Simulation summary

With AK13, we obtain for trigonal ScAlWO6 in P312 an effective mass of electrons of 1.66 m0.

With MS0, we obtain for Tl2SnPbBr6 in R3 an effective mass of electrons of 0.59 m0.